Simulation summary

* Ni5Pt2Co in I4/mmm, No. 139: OFR2 magnetic moment 0.71 μB per atom
* ZrSnSSe3 in P21/m, No. 11: r2SCAN+D3(BJ) mean atomic volume 25.3 Å^3/atom
* chlorogermane in Cmc21, No. 36, at p = 4 GPa: r2SCAN+D3(BJ)-ATM calculated bandgap energy 5.03 eV
* C18F12 in C2/c: GW (G0W0@r2SCAN) calculated smallest direct gap 4.570 eV